Calculated properties

C2N3Ta4W (#156)
functional: hybrid DFT (HSE06)
formation energy: -0.84 eV/atom

AgBaBiS2Se (#6)
functional: SCAN+rVV10
remark: doubtful: it includes the strain energy of another functional's geometry
formation energy: -0.99 eV/atom

SbGaSSe2 (R3m)
functional: DFT (r2SCAN)
remark: doubtful: it includes the strain energy of another functional's geometry
formation energy: -0.46 eV/atom

Co5Cr (#123)
functional: MACE-MPA-0 (machine-learned potential)
formation energy: 0.05 eV/atom